DFT results

Task: estimate the DFT-HSE06 result for In6P3AsSb2 [P3m1] (-1% uniaxial strain along [0001]).
Answer: theoretical E_g 0.0 eV

Q: What does DSH give for CuGaSTe [Cc]?
A: The theoretical E_g is 2.0 eV.

Q: What does B3PW91 give for Li2AgAsI6 [R-3] (under 6 GPa)?
A: The theoretical E_g is 2.9 eV.

Task: estimate the DFT-r2SCAN result for Sc2AlSe [R3m].
Answer: theoretical E_g 0.0 eV